Simulation summary

HSE06 hybrid DFT gives CsRbSnS3 (C2/m) a theoretical minimum direct band gap of 3.48 eV, a theoretical E_gap with SO coupling of 3.48 eV and a theoretical Eg^dir (with SOC) of 3.48 eV.
r2SCAN meta-GGA gives Na2TcF6 (P-3m1) a theoretical minimum direct band gap of 2.82 eV.
HSE06 hybrid DFT predicts that KYbW2O8 (C2/c) has a theoretical minimum direct band gap of 4.72 eV.
r2SCAN+rVV10 predicts that C8H6Br4 (P-1) has a theoretical minimum direct band gap of 3.28 eV.